First-principles data

Q: What does PW91 give for ordered W0.5Mo0.5N (P-6m2, no. 187) (remark: doubtful: it includes the strain energy of another functional's geometry)?
A: The formation energy from the elements is -0.46 eV atom⁻¹.

Q: What does rSCAN give for the lithium niobium arsenide Li7NbAs4 (C2/c, no. 15) (remark: doubtful: it includes the strain energy of another functional's geometry)?
A: The formation energy from the elements is -0.82 eV atom⁻¹.

Q: What does WC give for CoAgAl2 (P4/mmm)?
A: The formation energy from the elements is -0.34 eV atom⁻¹.

Q: What does r²SCAN give for a sheet of palladium tantalum niobium sulfide PdTaNbS6 (remark: doubtful: it includes the strain energy of another functional's geometry)?
A: The formation energy from the elements is -0.94 eV atom⁻¹.

Task: estimate the r²SCAN result for intermetallic MoAl5 (P6322, no. 182) (remark: doubtful: it includes the strain energy of another functional's geometry).
Answer: formation energy from the elements -0.27 eV atom⁻¹

Q: What does PET-OMat-S (machine-learned potential) give for intermetallic Fe7Co5Ni2 (Cmmm, no. 65)?
A: The formation energy from the elements is -0.02 eV atom⁻¹.

Task: estimate the PET-OMat-S (machine-learned potential) result for As4In8NSb3 (P3m1, no. 156).
Answer: formation energy from the elements -0.03 eV atom⁻¹

Q: What does MACE-MPA-0 (machine-learned potential) give for Al4As5B2P (Cm, no. 8)?
A: The formation energy from the elements is -0.18 eV atom⁻¹.

Q: What does rVV10 give for NbReSe3Te (P3m1)?
A: The formation energy from the elements is -0.30 eV atom⁻¹.

Q: What does PBE give for the praseodymium chromium rhenium silicide PrCrRe3Si2 (Pnnm, no. 58)?
A: The formation energy from the elements is -0.35 eV atom⁻¹.

Task: estimate the LDA result for GeHfO4 (Pc, no. 7).
Answer: formation energy from the elements -2.97 eV atom⁻¹

Task: estimate the PET-OMat-S (machine-learned potential) result for Y3Ga4N7 (C2/m).
Answer: formation energy from the elements -0.73 eV atom⁻¹